Computed values

- a stack of MoSe2, WSe2 and WSe2 (bottom to top) in AbA CaC BcB stacking, sites lettered from the bottom, anions in capitals, strained to a common lattice: r2SCAN+rVV10 (remark: not checked against measurements) share of the CBM partial charge density in layer 2 from the bottom 0.00 %, share of the CBM partial charge density in layer 3 from the bottom 0.00 %
- vertical heterostructure of bottom WS$_2$ (AbA), middle MoS$_2$ (BcB) and top WS$_2$ (CaC) monolayers, stacking written from the bottom layer up, anion sites capitalized, lattice mismatch fully accommodated by strain: rev-vdW-DF2 with spin-orbit coupling (remark: not checked against measurements) share of the CBM partial charge density in layer 2 from the bottom 58 %, share of the CBM partial charge density in layer 3 from the bottom 12 %
- stack of α-In2Se3 (fourfold side down), α-In2Se3 (fourfold side down) and α-In2Se3 (fourfold side up) (bottom to top) in AbBcA CbBaC AcBbA stacking, site letters run upward through the stack, cations lowercase and anions uppercase: rev-vdW-DF2 with spin-orbit coupling (remark: not checked against measurements; rough, as the gap is nearly or fully closed) share of the CBM partial charge density in layer 2 from the bottom 66 %, share of the CBM partial charge density in layer 3 from the bottom 30 %
- stack of α-In2Se3-type Ga2Se3 (fourfold side down), α-In2Se3-type Ga2Se3 (fourfold side up) and α-In2Se3-type Ga2Se3 (fourfold side down) (bottom to top) in AbBcA BaCcB CaAbC stacking, site letters run upward through the stack, cations lowercase and anions uppercase: r2SCAN+rVV10 (remark: not checked against measurements) share of the CBM partial charge density in layer 2 from the bottom 46 %, share of the CBM partial charge density in layer 3 from the bottom 39 %
- 3-layer stack of MoSi2N4 in AbBcBbA CaAbAaC AcCbCcA stacking, site letters run upward through the stack, cations lowercase and anions uppercase: HSE06 on r2SCAN+rVV10 geometries (remark: not checked against measurements) share of the CBM partial charge density in layer 2 from the bottom 0.00 %, share of the CBM partial charge density in layer 3 from the bottom 0.00 %